Calculated properties

1. a-InGaZnO4 at a low density of 5.53 g/cm³, In atom (bonded to 6 O; to 5 O without the defect; 3.66 Å from the defect) at an O vacancy (charge +2; the missing O was bonded to 1 In, 2 Ga and 1 Zn; nearest metals In at 2.4 Å, Ga at 2.5 Å, Zn at 2.5 Å, Ga at 2.7 Å and Ga at 3.3 Å): DFT (r2SCAN) (remark: such values missed their lab check, which had only other elements; a learned potential made the glass) QCC C_Q for In-115 -142 MHz, quadrupolar asymmetry parameter η_Q 0.81